Computed values

glassy InGaZnO₄, O atom (bonded to 2 In and 2 Zn; 3.17 Å from the defect) at an O vacancy holding two H (charge 0; as two H on metals; the missing O was bonded to 3 In and 1 Zn; nearest metals Zn at 1.9 Å, In at 2.2 Å, In at 2.2 Å, In at 2.3 Å and Zn at 3.0 Å)
functional: r²SCAN
remark: not checked against measurements; a learned potential made the glass; with the core hole its sign may differ
initial-state O 1s binding-energy shift (relative to its element's mean in the defect-free film): 0.01 eV
initial-state O 1s binding-energy shift (relative to the same atom without the defect): 0.09 eV